Simulation summary

- amorphous HfO2 with 6.7 OH per nm², reaction O-H* + Hf(NO3)4 → O-Hf(NO3)3* + HNO3 at a full inhibitor layer of butanethiol (bound by BuSH + OH* → C4H9S* + H2O; 3.3 per nm²), less one molecule per cell,, 1.19 nm² cell: HSE06-D3(BJ)//r²SCAN+rVV10 (remark: not checked against measurements; one patch of a glass that a learned potential made) E(separated products) − E(separated reactants) -0.66 eV
- pristine TiN(100), reaction [C11H19O2]* + Mo(CO)6 → [C11H19O2]Mo(CO)5* + CO at a full inhibitor layer of 2,2,6,6-tetramethyl-3,5-heptanedione (enol) (bound by Hthd → C11H19O2* + ½ H2; 1.7 per nm²), supercell area of 1.78 nm²: rev-vdW-DF2//r²SCAN+rVV10 (remark: not checked against measurements) E(separated products) − E(separated reactants) 1.63 eV
- α-cristobalite SiO2(101) with 4.9 NH2 per nm², reaction Mo(CO)6 → MoC6O6(NH2)* (in which the surface's Si-N bond parts, with what it took from the surface in brackets), 1.63 nm² cell: HSE06-D3(BJ)//r²SCAN+rVV10 (remark: not checked against measurements; the slab has a lower form; the surface is metastable, as it has a lower form) energy of the adsorbed products relative to the separated reactants -0.53 eV